Simulation summary

| Crystal | System | Functional | Remark | Result |
|---|---|---|---|---|
| CHNH2_ads on ruthenium (0001) | - | rev-vdW-DF2 | this method missed its lab check | formation energy relative to CH4(g), NH3(g) and H2(g) 0.44 eV |
| hydroxylated monoclinic ZrO2(-111) with 4.5 bridging OH nm⁻² | reaction MoO2Cl2 → MoO2Cl* + Cl*, 1.33 nm² cell, gas at 10 Pa | transition-state theory on ωB97M-V//r2SCAN+rVV10 | r2SCAN+rVV10 missed its lab check on sticking probabilities; includes a rearrangement of the surface; other bonds change too; the product can fall back, so it assumes a further step that takes 1 s; with estimated vibrations | log₁₀ of the net reaction rate per surface site (s⁻¹) at 150 °C, side reactions ignored -1.1; log₁₀ of the net reaction rate per surface site (s⁻¹) at 250 °C, side reactions ignored -1.0; log₁₀ of the net reaction rate per surface site (s⁻¹) at 350 °C, side reactions ignored -0.9; log₁₀ of the net reaction rate per surface site (s⁻¹) at 450 °C, side reactions ignored -0.8 |